## cubic CaSnO₃ (space group Pm3̄m), lattice fixed to that of CaTiO₃
DFT-r2SCAN results
lowest optical phonon frequency at Γ (imaginary shown as negative): -72.94 cm⁻¹

## rhombohedral ZnSiN₂ (space group R3̄m)
PET-OMat-S (machine-learned potential) results
lowest optical phonon frequency at Γ (imaginary shown as negative): 85.20 cm⁻¹

## tetragonal LiInO₂ (space group P4/nmm)
PBE+D3(BJ) results
lowest optical phonon frequency at Γ (imaginary shown as negative): 59.65 cm⁻¹

## anti-CdI2-type Ta₂C
DFT (LDA) results
lowest optical phonon frequency at Γ (imaginary shown as negative): 131.7 cm⁻¹

## rhombohedral ordered In₀.₇₅Ga₀.₂₅As (space group R3m), (0001) biaxial strain, ε_∥ = +1.6%, ε_⊥ = 0
DFT-r2SCAN results
lowest optical phonon frequency at Γ (imaginary shown as negative): 38.45 cm⁻¹

## NaO (space group Immm)
DFT-PBE results
lowest optical phonon frequency at Γ (imaginary shown as negative): 178.2 cm⁻¹
mean electronic dielectric constant ε_∞: 2.381
directionally averaged long-wavelength refractive index: 1.543

## β-MoGe₂ (space group I4/mmm), +0.5% (001) biaxial strain
DFT-PBEsol results
lowest optical phonon frequency at Γ (imaginary shown as negative): 189.1 cm⁻¹

## orthorhombic ordered Si₀.₅Ge₀.₅ (space group Pmma)
DFT-PBE results
lowest optical phonon frequency at Γ (imaginary shown as negative): 99.14 cm⁻¹

## monoclinic CuAl₃ (space group C2/m), +2.4% [100] uniaxial strain
DFT-PBEsol results
lowest optical phonon frequency at Γ (imaginary shown as negative): 88.91 cm⁻¹

## CaCl2-type PtO₂, (001) biaxial strain, ε_∥ = +2.4%, ε_⊥ = 0
DFT-PBE results
lowest optical phonon frequency at Γ (imaginary shown as negative): 160.9 cm⁻¹

## Ge3Si (space group P-4m2)
rVV10 results
lowest optical phonon frequency at Γ (imaginary shown as negative): 83.52 cm⁻¹

## CuAu-ordered In₀.₅Ga₀.₅Sb (space group P4̄m2), +5.4% shear deformation between [100] and [001]
MACE-MPA-0 (machine-learned potential) results
lowest optical phonon frequency at Γ (imaginary shown as negative): 48.44 cm⁻¹

## Pb2HfZrO6 (space group P4/mmm)
SevenNet-0 (machine-learned potential) results
lowest optical phonon frequency at Γ (imaginary shown as negative): -128.0 cm⁻¹

## orthorhombic ordered Sn₁.₅Ge₁.₅N₄ (space group Imm2)
DFT-PBEsol results
lowest optical phonon frequency at Γ (imaginary shown as negative): 106.2 cm⁻¹

## orthorhombic Na₂PdAs₂ (space group Cmcm)
DFT-PBE results
lowest optical phonon frequency at Γ (imaginary shown as negative): 25.26 cm⁻¹

## tetragonal MgHgZn₂Te₄ (space group P4̄m2)
DFT-PBE results
lowest optical phonon frequency at Γ (imaginary shown as negative): 26.88 cm⁻¹

## CsCl-type AlRu, -3% [111] uniaxial strain
DFT-r2SCAN results
lowest optical phonon frequency at Γ (imaginary shown as negative): 316.0 cm⁻¹

## hexagonal TiAl (space group P6̄m2)
DFT-r2SCAN results
lowest optical phonon frequency at Γ (imaginary shown as negative): 187.7 cm⁻¹

## monoclinic PtPdTe₂Se₂ (space group Pm)
MACE-MPA-0 (machine-learned potential) results
lowest optical phonon frequency at Γ (imaginary shown as negative): 70.62 cm⁻¹

## MgTaNbO6 (space group P-421m)
DFT-PBEsol results
lowest optical phonon frequency at Γ (imaginary shown as negative): -51.71 cm⁻¹
mean electronic dielectric constant ε_∞: 5.544
directionally averaged long-wavelength refractive index: 2.355
extraordinary minus ordinary refractive index: 0.099

## cubic MgTlH₃ (space group Pm3̄m), (110) biaxial strain, ε_∥ = +3%, ε_⊥ = 0
DFT-PBE results
lowest optical phonon frequency at Γ (imaginary shown as negative): 22.71 cm⁻¹
mean electronic dielectric constant ε_∞: 6.718

## orthorhombic PbSnSTe (space group Pmm2)
DFT-PBE results
lowest optical phonon frequency at Γ (imaginary shown as negative): -44.96 cm⁻¹

## cubic ordered Hf₀.₅Zr₀.₅Mo₂ (space group F4̄3m), at a pressure of 5 GPa
DFT-PBEsol results
lowest optical phonon frequency at Γ (imaginary shown as negative): 144.4 cm⁻¹

## orthorhombic Ba₂Fe₄P₃Br₃ (space group Amm2)
PET-OMat-S (machine-learned potential) results
lowest optical phonon frequency at Γ (imaginary shown as negative): 19.56 cm⁻¹

## Li4H3O3Cl (space group P21/m)
DFT-PBE results
lowest optical phonon frequency at Γ (imaginary shown as negative): 95.28 cm⁻¹
mean electronic dielectric constant ε_∞: 2.308
directionally averaged long-wavelength refractive index: 1.519

## monoclinic Hf₂ZrS₆ (space group C2/m), -1.5% (001) biaxial strain
PBE+D3(BJ) results
lowest optical phonon frequency at Γ (imaginary shown as negative): 55.36 cm⁻¹

## orthorhombic TiIrCoNi (space group Pmmm)
DFT-PBEsol results
lowest optical phonon frequency at Γ (imaginary shown as negative): 166.9 cm⁻¹

## cubic ordered Al₀.₂₅Ga₀.₇₅N (space group P4̄3m)
DFT-PBEsol results
lowest optical phonon frequency at Γ (imaginary shown as negative): 189.0 cm⁻¹
mean electronic dielectric constant ε_∞: 5.527
directionally averaged long-wavelength refractive index: 2.351
extraordinary minus ordinary refractive index: 0.000

## CaCdCl4, sheet
MACE-MPA-0 (machine-learned potential) results
lowest optical phonon frequency at Γ (imaginary shown as negative): 54.83 cm⁻¹

## monoclinic FeNi₃B₄ (space group Cm)
SevenNet-0 (machine-learned potential) results
lowest optical phonon frequency at Γ (imaginary shown as negative): 105.4 cm⁻¹

## tetragonal ordered CdS₀.₅Se₀.₅ (space group P4̄m2), +3% (001) biaxial strain
DFT-PBEsol results
lowest optical phonon frequency at Γ (imaginary shown as negative): 46.72 cm⁻¹

## trigonal ordered In₀.₂₅Ga₀.₇₅Te (space group P3m1), lattice fixed to that of InGa₃Se₄
PBE+D3(BJ) results
lowest optical phonon frequency at Γ (imaginary shown as negative): 29.67 cm⁻¹